Calculated properties

| compound | space group | system | functional | remark | result |
|---|---|---|---|---|---|
| PdAu | #166 | (0001) in-plane biaxial strain of +2.4% | GGA-PBE | doubtful | strain energy per atom 12.07 meV/atom |
| TiTaW6 | #47 | - | EAM (force field) | - | bulk modulus B 260 GPa |
| ordered InAs0.5P0.5 | #115 | (001) in-plane biaxial strain of -2.4% | GFN1-xTB (tight binding) | without LO-TO splitting | highest phonon wavenumber at q = 0 (without LO–TO splitting) 335 cm⁻¹ |
| Pd4Ni2Si3 | #38 | - | PET-OMat-S (machine-learned potential) | - | average volume per atom 13.3 A^3/atom |
| TiNbCo4Al2 | #115 | (001) in-plane biaxial strain of +0.5% | GGA-PBE | - | ε_⊥ (normal to the (001) plane) -0.540 % |
| aluminium nitride | - | under biaxial strain of -2.4% in the (10-10) plane, other dimensions fixed | r²SCAN+D3(BJ) | - | electron effective mass m* 0.33 m_e |
| TiPtSi2 | #31 | - | GGA-PBEsol | - | DOS within ~0.2 eV of E_F 0.352 states/eV per atom |
| RuCoSi2 | P4/mmm | - | LDA (VWN) | - | calculated band gap 0.00 eV |